Calculated properties

- MnRhCoAl [F-43m, #216]: HSE06 hybrid DFT magnetic moment per atom 1.24 μ_B/atom